Simulation summary

RhCoZr2As2 [Pm, No. 6] by r²SCAN -> mean Bader atomic volume of zirconium 14.0 Å³, mean Bader atomic volume of cobalt 14.3 Å³, mean Bader atomic volume of rhodium 19.3 Å³, mean Bader atomic volume of arsenic 21.7 Å³
CaCo3O13P3 [P21/m, No. 11] by r2SCAN+U -> mean Bader atomic volume of calcium 12.3 Å³, mean Bader atomic volume of cobalt 8.1 Å³, mean Bader atomic volume of phosphorus 2.8 Å³, mean Bader atomic volume of oxygen 14.5 Å³
MgCu4Zn8 [I4/mmm] by r²SCAN -> mean Bader atomic volume of magnesium 6.5 Å³, mean Bader atomic volume of copper 13.5 Å³, mean Bader atomic volume of zinc 14.9 Å³
ScZr2Fe9 [R-3m] by r²SCAN -> mean Bader atomic volume of scandium 11.3 Å³, mean Bader atomic volume of zirconium 14.5 Å³, mean Bader atomic volume of iron 14.6 Å³
scheelite-type OsRbO4 by r²SCAN -> mean Bader atomic volume of rubidium 26.0 Å³, mean Bader atomic volume of osmium 13.0 Å³, mean Bader atomic volume of oxygen 18.4 Å³
Pt3NiB2 [C2/m, No. 12] by r²SCAN -> mean Bader atomic volume of nickel 9.8 Å³, mean Bader atomic volume of platinum 16.8 Å³, mean Bader atomic volume of boron 6.2 Å³
TiCs2TeS2 [Cmcm, No. 63] by r2SCAN+rVV10 -> mean Bader atomic volume of cesium 37.3 Å³, mean Bader atomic volume of titanium 10.2 Å³, mean Bader atomic volume of tellurium 53.3 Å³, mean Bader atomic volume of sulfur 30.7 Å³
C13H13NO [P-1] by r2SCAN+rVV10 -> mean Bader atomic volume of carbon 10.6 Å³, mean Bader atomic volume of hydrogen 5.9 Å³, mean Bader atomic volume of oxygen 15.8 Å³, mean Bader atomic volume of nitrogen 12.1 Å³